## rhombohedral vanadium ditelluride [R3m]
r2SCAN+rVV10 results
lowest q = 0 optical phonon frequency ν$_{opt}$ (minus sign if imaginary): 92.79 cm^-1

## SnPbSeTe [P63mc]
M06-SX results
calculated direct band gap: 1.290 eV

## hexagonal KClF$_{2}$ [P6$_{3}$/mmc]
GAM results
electron band mass: 1.23 m₀

## orthorhombic NiMn$_{3}$Lu$_{2}$Ge$_{4}$ [C222]
DFT-r2SCAN results
remark: doubtful
K$_{0}$: 88 GPa

## tetragonal InFe$_{2}$MoN [P4/mmm]
DFT-PBEsol results
elastic modulus C$_{13}$: 109.5 GPa
elastic modulus C$_{33}$: 504.3 GPa
elastic modulus C$_{44}$: 93.99 GPa
maximum spin magnetic moment on a single atom: 1.866 Bohr magnetons
Poisson's ratio (Voigt–Reuss–Hill average): 0.279
longitudinal wave velocity of the polycrystalline aggregate: 6.429 km s⁻¹

## monoclinic Cs$_{2}$H$_{2}$S [C2/c]
DFT-r2SCAN results
ε(0): 8

## tetragonal CuKO [I4/mmm]
DD-r2SCANH results
calculated E$_{g}$: 4.0 eV

## orthorhombic ZrSc$_{2}$S$_{4}$ [Cmmm]
HSE12s results
near-Fermi-level density of states (DOS, window half-width ≈ 0.2 eV): 0.348 states/eV per atom